compound  space group  system  functional  remark  result
gallium nitride (GaN)  -  V_Ga–V_N complex, μ_tot(q = 0) = 0 μB, μ_tot(q = -1) = 1 μB  DD-r2SCAN  a lower electronic state was found; such values missed their lab check  vertical luminescence energy for conduction-band electron capture, initial defect charge 0 0.62 eV; Franck-Condon photoionization energy for hole release from charge 0 3.08 eV
amorphous Al2O3 film surface with an areal OH density of 7.2/nm²  -  reaction O-H* + MoCl5 → O-MoCl4* + HCl at a full inhibitor layer of methanethiol (bound by MeSH + OH* → CH3S* + H2O; 4.5 per nm²), less one molecule per cell,, at a gas pressure of 10 Pa, in a 1.11 nm² simulation cell  transition-state theory on rev-vdW-DF2//r2SCAN+rVV10  not checked against measurements; an unconfirmed saddle; one patch of a glass that a learned potential made; the slab has a lower form; with estimated vibrations  log10 of the site-normalized net reaction rate in s⁻¹ at 250 °C, with competing channels neglected -7.9; log10 of the site-normalized net reaction rate in s⁻¹ at 400 °C, with competing channels neglected -6.6; log10 of the site-normalized net reaction rate in s⁻¹ at 550 °C, with competing channels neglected -5.8
HexSH adsorbed on β-Si3N4(0001) with 6.0 F and 6.0 NH per nm²  -  molecular adsorbate, areal density 0.67 nm⁻²  HSE06-D3//r2SCAN+rVV10  not checked against measurements  electronic adsorption energy ΔE_ads, exothermic negative -0.72 eV
near-interface Al_In plus H in an a-Al2O3/a-In3GaZn2O8 stack  -  distance from interface 1 into the amorphous In3GaZn2O8: 6.6 Å  hybrid DFT (HSE06)  one site in one model; includes a wider rearrangement of the stack; not checked against measurements  energy released on binding a free H atom, with the Fermi level at the valence-band maximum of amorphous In3GaZn2O8 6.89 eV
one chlorine atom introduced into the amorphous Ti42Si8N50 structure  -  in one cell, at the highest saddle of the easiest endless path, with nearby atoms Ti 2.24, Ti 2.37, Si 2.44, Ti 2.47, N 2.57 Å away, without zero-point energy  RPBE on rescaled r2SCAN geometries  not checked against measurements; a most stable site has a host atom moved to another place, and a lower one may have been missed; for H in metallic glasses such barriers are mostly above the measured ones; a learned potential made the glass  diffusion activation energy ED 3.04 eV
the gas-phase dissociative ionization e⁻ + Al(SH)2 → Al(SH)⁺ + SH + 2 e⁻  -  -  r2SCAN-D4//ωB97X-D3(BJ)  not checked against measurements  thermochemical threshold at 0 K 10.89 eV
dimer-reconstructed Si(100)-(2×1) surface with each dimer atom capped by one Cl  -  etch step (*Ge)2SiCl2 + Cl2(g) → (*Ge)SiCl3 + *GeCl (Cl2 breaking the Si-Ge back bond; once the site has reacted with 1 Cl2; Ge in place of two of the site's Si neighbours), surface area of 1.18 nm² per cell  ωB97M-V//r2SCAN+rVV10 with a CCSD(T) cluster correction  r2SCAN+rVV10 missed its lab check on barriers; a lower path may exist; includes the strain of a crowded layer  activation energy from the adsorbed state 0.62 eV; ETS − E_separated reactants 0.44 eV; reverse activation energy 2.94 eV; effective barrier, defined as the largest rise from any state to a later state 0.62 eV
SiCl4 on anatase TiO2(101) fluorinated to 5.2 nm⁻² terminal F plus 5.2 nm⁻² bridging F  -  molecular adsorbate, areal density 0.86 nm⁻²  RPA@PBEsol//r2SCAN+rVV10  not checked against measurements  electronic adsorption energy ΔE_ads, exothermic negative -0.29 eV
Ti2AlN  P63/mmc  Cu_N center  RPBE on r2SCAN geometries  not checked against measurements  defect formation energy of dissolved Cu, chemical potentials set by bulk Cu and N2 6.68 eV
YCu2Si2  I4/mmm  -  RPBE  not checked against measurements  λep 0.223; λtr (∥ a) 0.231; transport electron-phonon coupling constant λtr along c 0.228; ω_log 21.2 meV
H elimination from cyclo[CCH2CHCHCHCHCHCH]* to give cyclo[CCH2CCHCHCHCHCH]* + H* on the Si-terminated (011) face of PtSi (b < a < c)  -  -  rev-vdW-DF2  this method missed its lab check  forward activation barrier from the adsorbed reactant 1.55 eV
δ-dinickel silicide  -  geometry optimized at the r²SCAN level, axis convention b < a < c  HSE06 + Boltzmann transport with a constant relaxation time  the same calculation in r2SCAN missed its lab check on Hall coefficients for a constant mean free path; the mean Hall coefficient's sign depends on the scattering that is assumed  ordinary RH at 295 K (H ∥ a, low-field limit, negative if electron-like) 0.626 ×10⁻¹⁰ m³/C; ordinary RH (B ∥ b, B → 0, 295 K) -2.61 ×10⁻¹⁰ m³/C; normal Hall coefficient at 295 K in a weak magnetic field parallel to c (negative for n-type conduction) 2.73 ×10⁻¹⁰ m³/C; directional mean of the ordinary Hall coefficient for ωcτ ≪ 1 at 295 K (RH < 0 for electrons) 0.250 ×10⁻¹⁰ m³/C
S impurity at the Σ5 (210)[001] symmetric tilt grain boundary in face-centered cubic Cu  -  areal solute density 1/0.86 nm⁻²  DFT (r2SCAN)  not checked against measurements  FS segregation energy with the solute staying at the site exposed by cleavage, substitutional site in bulk Cu as zero (negative = bound) -2.48 eV
charge-compensated La/Gd co-doped polar orthorhombic Hf0.5Zr0.5O2 (Pca2_1) with La on 3.12% and Gd on 3.12% of cation sites and vacancies on 1.56% of O sites  -  cell and ions relaxed to zero stress, single Hf15Zr15LaGdO63 SQS cell, single-domain state, 1 along the long axis, 3 along P measured from the fluorite phase  DFT (LDA)  not checked against measurements  piezoelectric coefficient e33 -1.71 C m⁻²; piezoelectric coefficient e31 -1.07 C m⁻²; piezoelectric coefficient e32 -1.65 C m⁻²; piezoelectric coefficient e15 -0.13 C m⁻²; piezoelectric coefficient e24 0.71 C m⁻²
SiO2 (amorphous, F coverage 4.1 nm⁻²)  -  etch step (*O)2SiF2 + H2O(g) → (*O)SiF2(OH) + *OH (H2O breaking the Si-O back bond), at the Si atom initially bonded to two F (1.56, 1.58 Å) and two O (1.60, 1.61 Å), 1.61 Å bond cleaved, 1.45 nm² surface cell  transition-state theory on r2SCAN+rVV10  this method missed its lab check on barriers; one patch of a glass that a learned potential made; one site of one small amorphous model; the surface is metastable, as it has a lower form  log10 of the reaction rate per free site in s⁻¹ from the gas phase at 1 Torr and 25 °C -10.9; log10 of the reaction rate per free site in s⁻¹ from the gas phase at 1 Torr and 250 °C -5.3; log10 of the reaction rate per free site in s⁻¹ from the gas phase at 1 Torr and 600 °C -2.1; common logarithm of the rate coefficient in s⁻¹ for crossing the barrier from the adsorbed state at 25 °C -6.7; common logarithm of the rate coefficient in s⁻¹ for crossing the barrier from the adsorbed state at 250 °C 1.1; common logarithm of the rate coefficient in s⁻¹ for crossing the barrier from the adsorbed state at 600 °C 5.2
zinc-blende GaP  F-43m  Al on Ga's site, with the pure elements as reservoirs  r2SCAN with HSE06 band edges  not checked against measurements  formation energy with the Fermi level at midgap -0.42 eV; energetically most favorable charge state, Fermi level halfway between VBM and CBM 0.00 e
pair of neutral Ca and Pb atoms in vacuum  -  lowest electronic state found, relative to the separated-atom limit  scalar-relativistic Hartree-Fock  not checked against measurements; lacks spin-orbit coupling, which matters here  interaction energy ΔE_int at 1 Å 198.5 eV; interaction energy ΔE_int at 1.1 Å 135.8 eV; interaction energy ΔE_int at 1.2 Å 94.55 eV; interaction energy ΔE_int at 1.3 Å 66.56 eV; interaction energy ΔE_int at 1.4 Å 47.22 eV; interaction energy ΔE_int at 1.5 Å 33.74 eV
MoO2Br2(a) → MoO2Br(a) + Br(a) on Si-terminated t-MoSi2(112) predosed to a coverage of 12.1 O atoms/nm²  -  in-plane cell area 1.24 nm²  rev-vdW-DF2  this method missed its lab check on clean surfaces' barriers; the layer has a lower arrangement that the search missed; the surface itself rearranges; the layer rearranges into a higher form than its reference, and a lower one may exist; may include a further rebuilding of the surface; it binds differently on the clean surface  change in transition-state energy from the clean surface, with both energies relative to the gas 3.32 eV
clean (110) surface of molybdenum  -  reaction [C5H4N]* + Ru(EtCp)2 → EtCp* + [C5H4N]Ru(EtCp)* (Ru(EtCp)2 = bis(ethylcyclopentadienyl)ruthenium) at a full inhibitor layer of pyridine (bound by pyridine → C5H4N* + ½ H2; 4.6 per nm²), less one molecule per cell,, at a gas pressure of 10 Pa, in a 1.54 nm² simulation cell  transition-state theory on rev-vdW-DF2//r2SCAN+rVV10  not checked against measurements; from a constrained structure, not a true saddle; with estimated vibrations  log10 of the surface reaction rate constant relative to the adsorbed state, k in s⁻¹, T = 250 °C -21.3
layered hexagonal phase of AlN containing zinc at 25% and tantalum at 12.5% of the cation sites, constrained to stay flat  -  unstressed, disorder represented by a single Al30Zn12Ta6N48 quasirandom cell  r2SCAN+rVV10  -  volume per cation site 21.17 Å³; c/a axial ratio 1.294
Mg2TiIr5B2  P4/mbm  r2SCAN structure  LAK + Boltzmann transport with a constant mean free path  not checked against measurements  Δρ⊥/ρ0 (orbital, averaged over three axes, Bλ = 100 T·nm) 2.8 %; Δρ⊥/ρ0 (orbital, averaged over three axes, Bλ = 1000 T·nm) 61 %; longitudinal orbital MR (three-axis average, field × mean free path = 100 T nm) 1.2 %; longitudinal orbital MR (three-axis average, field × mean free path = 1000 T nm) 21 %
wurtzite ZnO  P63mc  Mn on Zn's site, net spin 4 μB at charge +1 and 5 μB at charge 0  hybrid DFT (HSE06)  -  (+/0) defect level above the top of the valence band 1.11 eV; (+/0) defect level below the bottom of the conduction band 1.43 eV
Rh-on-Rh(111) thermal ALD with the Rh(C2H4)2(acac) half-cycle followed by the CH3OH half-cycle  -  doses: 10 Pa for 2 s then 100 Pa for 10 s, with 5 s purges, acac: acetylacetonate  a mean-field microkinetic model on optB88-vdW//rev-vdW-DF2 (worse than guessing on published processes)  this model missed its lab check; the model has no sink for the precursor's carbon, so any that stays limits growth; saturation is unsure, as dense layers rebuild the surface; self-limited growth, with solid C favoured  net Rh gain per ALD cycle at a substrate temperature of 400 °C 0.24 atoms/nm²
aqueous cleavage of the Si-O bond of Si(OH)2(O⁻)-OSiH3 (a cluster model of SiO2 in an alkali) by HF  -  1 M etchant, 3 more waters treated explicitly, associative channel  r2SCAN-D4/SMD//B3LYP-D4  this method missed its lab check; the change with temperature is unreliable  log10 of the pseudo-first-order Eyring rate constant per bond in s⁻¹ at 80 °C and 1 mol/L etchant 6.2